Simulation summary

compound, space group, system, theory, N(E) within ~0.4 eV of E_F [states/eV per atom]
NbWCN, Pmm2, -, DFT-PBE, 0.123
yttrium monoselenide (YSe), "I4/mmm, #139", "ε_biaxial = -2.4%, strain plane (001)", DFT (LDA), 0.466